r2SCAN + a Boltzmann size-effect model gives CoSi2Y (space group Cmcm) ((100) surface orientation, [001] transport direction, no grain boundaries, purely diffuse surface scattering) (remark: not checked against measurements; its bulk resistivity comes from a calculation that missed its lab check) a resistivity of a 5 nm wide square wire at 295 K of 26.2 μΩ-cm, a resistivity of a 10 nm wide square wire at 295 K of 21.0 μΩ-cm and a resistivity of a 20 nm wide square wire at 295 K of 18.3 μΩ-cm.

r2SCAN + a Boltzmann size-effect model predicts that Lu2Ni2Al (space group Immm) ((011) top surface, current along [100], single crystal with fully diffuse surfaces) (remark: not checked against measurements; its bulk resistivity comes from a calculation that missed its lab check) has a resistivity of a 5 nm wide square wire at 295 K of 19.5 μΩ-cm, a resistivity of a 10 nm wide square wire at 295 K of 15.0 μΩ-cm and a resistivity of a 20 nm wide square wire at 295 K of 12.7 μΩ-cm.

r2SCAN + a Boltzmann size-effect model predicts that LuCu2 (space group Imma) ((111) top surface, current along [1-10], single crystal with fully diffuse surfaces) (remark: not checked against measurements; its bulk resistivity comes from a calculation that missed its lab check) has a resistivity of a 5 nm wide square wire at 295 K of 48.9 μΩ-cm, a resistivity of a 10 nm wide square wire at 295 K of 33.3 μΩ-cm and a resistivity of a 20 nm wide square wire at 295 K of 25.6 μΩ-cm.